DFT results

DFT-r2SCAN run on tetragonal CoRuSc6 [No. 139] (remark: doubtful) finished: V/N = 21 Å^3/atom
r2SCAN+D3(BJ) run on rhombohedral ZnCaAsCl [No. 166] finished: V/N = 23 Å^3/atom